Within HSE06, the complex formed by Ca at the Al position and Zr at the Al position in w-aluminum nitride is found to have a defect magnetic moment μ in the q = +2 state of 2 Bohr magnetons, a defect magnetic moment μ in the q = +1 state of 1 Bohr magnetons, a defect magnetic moment μ in the q = 0 state of 0 Bohr magnetons and a defect magnetic moment μ in the q = -1 state of 1 Bohr magnetons.

Within r²SCAN, the (001) surface of BaGe₂Mn₂ in I4/mmm (terminated by half a layer of Ba, with Ge beneath) is found to have an azimuthally averaged tensile surface stress of 0.6 N/m.

The (111) surface of Ga₇Pd₃ in Im3̄m (Ga-terminated, with Pd₃Ga₃ beneath) was studied in r²SCAN, where its work function equals 4.20 eV.

Within r2SCAN+rVV10 with HSE06 band edges, O at the As position in As₂BaGe₂ in P4₂mc (Δμ at the growth limit of lowest defect ΔH_f) is found to have a ΔE_f(q = +1) with the Fermi energy at the VBM of 1.54 eV, a ΔE_f(q = 0) with the Fermi energy at the VBM of 2.21 eV and a ΔE_f(q = -1) with the Fermi energy at the VBM of 2.40 eV.

The (010) surface of LaGeS3 in P21/c (ending in half a plane of S over half a plane of S, La, Ge, S, S, Ge, La and 2 S) was studied in r²SCAN, where its S surface-atom displacement along the outward normal, referenced to the slab center equals 0.05 Å.

The (221) surface of TiTa3N4 in Pm-3m (ending in 2 Ta (out of Ta2N2) over TiTaN2 and, on the other side, ending in 2 N (out of Ta2N2) over TiTaN2) was studied in r²SCAN, where its γ_avg equals 2.15 J/m^2 and its average isotropic surface stress (positive = tensile) equals 1.2 N/m.

Within r2SCAN+rVV10 with HSE06 band edges, N on S's site in Hf2TiS6 in C2/m (site 4i at 0.03 0 0.29, in the growth that favours it most) is found to have a ΔE_f(q = 0) with the Fermi energy at the VBM of 1.80 eV and a ΔE_f(q = -1) with the Fermi energy at the VBM of 1.80 eV.

Sn on Hf's site next to Ti on Hf's site in monoclinic HfO2 in P21/c was studied in HSE06 (remark: shallow levels aren't counted), where its max. stable charge state equals 1 e and its minimum stable defect charge q equals -3 e.

Within DD-RSH-CAM, C at the N position in FMg₂N in I4₁/amd is found to have an E(+/0) - E_VBM of 1.68 eV, an E_CBM - E(+/0) of 3.20 eV, an E(0/-) - E_VBM of 2.57 eV and an E_CBM - E(0/-) of 2.32 eV.

Within HSE06, S on N's site next to interstitial F in wurtzite GaN in P63mc (remark: shallow levels aren't counted) is found to have a minimum stable defect charge q of 0 e.

The (0001) surface of NiO₈Se₂Sr in R3̄ (terminated by half a layer of Sr, with O beneath, from the bulk band edges) was studied in r2SCAN+U, where its E_vac − E_CBM equals 2.12 eV.

The (001) surface of dilead molybdate (Pb₂MoO₅) in C2/m (O-terminated, with Mo beneath) was studied in r²SCAN, where its surface energy equals 0.39 J/m^2.

Al at the Zn position in As₂LaO₂YZn₂ in P4mm was studied in r2SCAN with HSE06 band edges, where its E(+/0) - E_VBM equals 1.57 eV and its E_CBM - E(+/0) equals 0.01 eV.

Within r²SCAN, the (100) surface of Ir2MnGa in Fm-3m (ending in half a plane of MnGa over 2 Ir) is found to have a magnetization integrated within the sphere around each topmost Mn atom of 4.14 Bohr magnetons.

Within r2SCAN+rVV10 with HSE06 band edges, S at the Se position in palladium diselenide (PdSe₂) in P2₁/c (Δμ at the growth limit of lowest defect ΔH_f) is found to have a formation energy (E_F = E_g/2) of 0.09 eV.

Within r2SCAN with HSE06 band edges, F at the O position in Ga₅La₃O₁₄Sn in P321 (Wyckoff position 2d (1/3, 2/3, 0.82)) (remark: By its imaginary polar vibration the perfect crystal would distort at 0 K, and these numbers are for the undistorted form) is found to have an E(+/-) - E_VBM of 4.31 eV and an E_CBM - E(+/-) of 0.87 eV.

Li at the Sr position in F₄SrZn in I4₁/a was studied in r2SCAN with HSE06 band edges, where its number of unpaired electrons per defect of charge +1 equals 0.00, its number of unpaired electrons per defect of charge 0 equals 1 and its number of unpaired electrons per defect of charge -1 equals 0.00.

A vacant Te site in Cd₄S₂SeTe in I4̄2m was studied in DD-RSH-CAM (remark: further charges may be stable), where its E(2+/0) - E_VBM equals 1.36 eV and its E_CBM - E(2+/0) equals 0.67 eV.

NiSr₂ in C2/m was studied in r2SCAN+rVV10, where its computed electronic band gap of a single layer equals 0.00 eV.

A self-trapped electron in CdP2 in Pna21 was studied in r²SCAN (remark: no self-trapped carrier was found), where its self-trapping energy equals 0.00 eV.

The complex formed by O on the N site and a vacant N site in disilicon dinitride oxide (Si₂N₂O) in Cmc2₁ was studied in PBE0 (remark: v_N can rearrange into a lower defect), where its binding energy E_b ((O_N-Va_N)•• formed from O_N• + Va_N•, energy released on pairing) equals -0.46 eV, its binding energy E_b ((O_N-Va_N)× formed from O_N• + Va_N′, energy released on pairing) equals 2.22 eV, its binding energy E_b ((O_N-Va_N)′ formed from O_N× + Va_N′, energy released on pairing) equals 1.62 eV and its binding energy E_b ((O_N-Va_N)′′ formed from O_N′ + Va_N′, energy released on pairing) equals 0.55 eV.

The complex formed by Al at the Hf position and Si at the Hf position in HZO (HfZrO₄) in Pc (alloy in an ordered configuration) was studied in PBE0 (remark: some electrons of Al_Hf–Si_Hf(-3) may be the host's own), where its E(-/3-) - E_VBM equals 5.47 eV.

La migration by the interstitial mechanism in SnO2 in P42/mnm (rutile, charge +3) was studied in HSE06 (remark: The lowest form's or the saddle's largest moves, in the smaller cell and then in HSE06, add up to over 0.8 Å, so HSE06's value is less sure), where its three-dimensional migration energy equals 2.23 eV.

Within r2SCAN with HSE06 band edges, Ga on the Mg site in F₅GaMg in C222₁ (remark: further charges may be stable) is found to have an E(+/-) - E_VBM of 6.94 eV and an E_CBM - E(+/-) of 1.39 eV.